Within r²SCAN+rVV10, a shorted capacitor of polar (Pca21) Hf0.5Zr0.5O2 (111) between Ru(0001) electrodes (6 cation planes thick, ordered alloy, hcp Ru strained to fit the film, abrupt single-domain model, polarization counted from cubic fluorite, with 1/4 O added for each outermost cation at its top interface, polarized away from the top interface) (remark: not checked against measurements; includes any change in the interface's reconstruction) is found to have an O insertion energy at the stoichiometric interface (μO from O2 at 0 K, no correction applied) of -2.41 eV per O added.

a shorted capacitor of polar (Pca21) Hf0.5Zr0.5O2 (001) between Mo(110) electrodes (8 cation planes thick, ordered alloy, bcc Mo strained to fit the film, abrupt single-domain model, polarization counted from cubic fluorite, with 1 O added for each outermost cation at its top interface, polarized toward the top interface) was studied in PBEsol on r²SCAN+rVV10 geometries (remark: not checked against measurements; includes any change in the interface's reconstruction), where its O insertion energy at the stoichiometric interface (μO from O2 at 0 K, no correction applied) equals -4.02 eV per O added.

a shorted capacitor of wurtzite Al0.67Sc0.33N (0001) between Al(111) electrodes (8 cation planes thick, ordered alloy with zigzag chains of the rarer cation, fcc Al strained to fit the film, abrupt single-domain model, with 1/3 O added for each outermost cation at its top interface, polarized away from the top interface) was studied in PBEsol with a finer k-mesh on r²SCAN+rVV10 geometries (remark: not checked against measurements; an electrode reconstructed; an electrode reconstructed in the reference capacitor; includes any change in the interface's reconstruction), where its O insertion energy at the stoichiometric interface (μO from O2 at 0 K, no correction applied) equals -4.14 eV per O added.

an orthorhombic (Pca2_1) Hf0.5Zr0.5O2(001) ferroelectric capacitor with Ti-terminated TiN(111) electrodes at zero bias (single-domain ordered alloy with 8 cation layers, abrupt contacts to rock-salt TiN strained to the film's lattice, zero of polarization at cubic fluorite, polarized toward the top contact, where 1/6 O is added per outermost cation) was studied in spin-polarized r²SCAN+rVV10 on geometries relaxed without spin (remark: not checked against measurements; the reference film became distorted at an interface; includes any change in the interface's reconstruction), where its O insertion energy at the stoichiometric interface (μO from O2 at 0 K, no correction applied) equals -5.52 eV per O added.

a shorted FeCAP made of (001)-oriented Pca21 Hf0.5Zr0.5O2 and W(110) electrodes (abrupt-interface single-domain slab with 8 cation planes, ordered cation arrangement, film lattice imposed in plane on bcc W, zero of polarization at cubic fluorite, 1/2 O inserted at the top interface per topmost cation, P toward the top electrode) was studied in r²SCAN+rVV10 (remark: not checked against measurements; includes any change in the interface's reconstruction), where its O insertion energy at the stoichiometric interface (μO from O2 at 0 K, no correction applied) equals -4.29 eV per O added.